Computed values

According to DFT (r2SCAN), SrGa2O4 in C2 has a magnetic moment of 0.00 μB per atom.

At the HSE06 with spin-orbit coupling where it matters, at 300 K level, Cd₅OS₄ in #119 shows a density-of-states mass of the electrons in HSE06 of 0.17 mₑ.

At the DFT (r2SCAN) level, TaPdPt₂ in #59 shows a magnetic moment of 0.00 μB per atom.

According to HSE06+D3, Li2Ge2Te3 in R-3m has a formation energy of -0.49 eV per atom.

At the DFT (r2SCAN) level, La₄Pt₃ in #167 shows a volume of 27.9 Å³ per atom.

At the DFT (r2SCAN) level, Cu₂SnO₃ in #2 shows a formation energy of -1.06 eV per atom.

According to r2SCAN+U, MgV₂O₄ in #88 has a theoretical least direct gap of 1.57 eV.

According to hybrid DFT (HSE06), ScCuSn in #216 has a theoretical band gap of 0.00 eV.

According to r2SCAN with the gap of HSE06, with independent particles, Ba₁₆Ga₈TaNb₇O₄₈ in #156 has a film's extinction coefficient k at 193 nm of 1.09 and a film's refractive index n at 193 nm of 2.29.

According to Boltzmann equation in PET-MAD, on a structure that the potential relaxed and DFT didn't, ZnAl₂SiAs₄ in #111 (temperature: 300) has a share of the lattice thermal conductivity that is tunnelling between modes at 300 K by the Boltzmann equation in a learned potential of 0.29 %, a share of the heat-carrying phonons' scattering that is by four-phonon collisions at 300 K by the Boltzmann equation in a learned potential of 13.0 %, a free path beyond which half of the heat is carried at 300 K by the Boltzmann equation in a learned potential of 245.7 nm, a lattice thermal conductivity along a at 300 K by the Boltzmann equation in a learned potential of 36.21 W/(m K), a lattice thermal conductivity along b at 300 K by the Boltzmann equation in a learned potential of 36.21 W/(m K) and a lattice thermal conductivity along c at 300 K by the Boltzmann equation in a learned potential of 38.07 W/(m K).

According to AMSET without the carriers' screening of phonons (r2SCAN's bands fitted to HSE06's, with spin-orbit coupling), As₂Se₃ in #12 has a mobility of holes at 300 K by AMSET of 30 cm²/(V s), a peak power factor with holes at 300 K by AMSET of 16.7 μW/(cm K²), a Seebeck coefficient with 10¹⁹ holes per cm³ at 300 K by AMSET of 387 μV/K, a peak figure of merit with holes at 300 K for an assumed lattice of 0.39, a mobility of holes at 300 K by AMSET along the second-best axis of 37 cm²/(V s) and a rate at which polar phonons scatter holes in the pure crystal at 300 K of 83.8 per ps. In experiments on As2Se3 (phase not stated), the hole mobility is 45 cm²/(V s) (300 K).

At the DFT (r2SCAN) level, ordered W₀.₅Mo₀.₅O₃ in #146 shows a density of 5.78 g/cm³, an energy above competing phases of 12 meV/atom and a cohesive energy of 6.01 eV/atom.

At the r2SCAN+rVV10 level, BiNbO₄ in #13 shows a density of 7.75 g/cm³, an energy above competing phases of 9 meV/atom and a cohesive energy of 5.80 eV/atom. Measurements on BiNbO4 (phase not stated) find a density of 7.297 g/cm³ (from XRD lattice parameters).

At the strained cells' levels (r2SCAN, without spin-orbit coupling) level, KBaBi in #62 (temperature: 600, bands: hse06, carriers: electrons, doping: 19) shows an electrons' deformation potential of 1.3 eV.

At the DFT (r2SCAN) level, the (101̄2) TiSi₁₅C₁₆ surface in #156 (remark: may be polar) shows a surface energy of 3.17 J/m².

At the r2SCAN+rVV10 level, Cs₅RbIn₂Bi₂As₂ in #12 shows a density of 5.00 g/cm³ and a cohesive energy of 2.34 eV/atom.

According to r2SCAN+rVV10, Rb₂Li₂HgCdS₄ in #115 has a formation energy of -1.14 eV per atom.

According to r2SCAN+rVV10, Hf₇SiO₁₆ in #1 has a formation energy of -3.68 eV per atom.

According to DFT (r2SCAN), NaCaCu₂H₆ in #123 has a shear modulus of 48 GPa and a Young's modulus of 119 GPa.

At the DFT (r2SCAN) level, the (100) Pb₄Sn₂TaAsO₁₃ surface in #4 shows a surface energy of 0.81 J/m².

At the DFT (r2SCAN) level, Ti₂AlB₂N₂ in #166 shows a theoretical band gap of 0.00 eV.

According to DFT (r2SCAN), the (112̄1) Re₆IrB₃ surface in #186 has a surface energy of 3.38 J/m².

According to DFT (r2SCAN), BaAgScTe₃ in #63 (temperature: 300) has a lattice thermal conductivity in its best direction at 300 K by the Boltzmann equation in r2SCAN of 1.49 W/(m K), a mean lattice thermal conductivity with one isotope of each element at 300 K by the Boltzmann equation in r2SCAN of 1.03 W/(m K), a share of the heat-carrying phonons' scattering that is by four-phonon collisions at 300 K by the Boltzmann equation in r2SCAN of 12.5 %, a free path beyond which half of the heat is carried at 300 K by the Boltzmann equation in r2SCAN of 14.1 nm, a lattice thermal conductivity along a at 300 K by the Boltzmann equation in r2SCAN of 1.49 W/(m K) and a lattice thermal conductivity along b at 300 K by the Boltzmann equation in r2SCAN of 0.74 W/(m K).

According to AMSET, without screening, in r2SCAN with spin-orbit coupling, TaCu3Po4 in P-43m (temperature: 900, carriers: electrons, doping: 19) has a mobility of electrons at 900 K by AMSET of 15 cm²/(V s), a Seebeck coefficient with 10¹⁹ electrons per cm³ at 900 K by AMSET of -549 μV/K and a peak power factor with electrons at 900 K by AMSET of 30.4 μW/(cm K²).

At the DFT (r2SCAN) level, TiV2C3 in Immm shows a magnetic moment of 0.00 μB per atom.

At the DFT (r2SCAN) level, the (001) CaLaAgSeS₂ surface in #62 shows a surface energy of 0.50 J/m².

According to DFT (r2SCAN), Li3PbSb3Te7 in R3 has a volume of 30.0 Å³ per atom.

According to r2SCAN+rVV10, Pt4Ge3Bi2Te3 in R3 has a density of 11.40 g/cm³, a cohesive energy of 4.49 eV/atom and a states at Fermi level of 0.063 per eV per atom.

According to DFT (r2SCAN), RbMn₄O₈ in #11 has a density of 5.06 g/cm³, an energy above competing phases of 4 meV/atom and a cohesive energy of 4.88 eV/atom.

According to HSE06, on the structure from r2SCAN+U, pseudolyonsite (Cu₃V₂O₈) has an electronic permittivity of 4.59.

According to r2SCAN+rVV10, the (101̄0) Hf₃TeSe₅ surface in #157 has a surface energy of 0.90 J/m².

At the r2SCAN, intrinsic part, bands filled at 300 K level, HfTa2Sb in P42/mmc shows a spin Hall conductivity in r2SCAN of -704 ħ/e S/cm and a spin Hall conductivity in r2SCAN with the spin along its own flow of 69 ħ/e S/cm.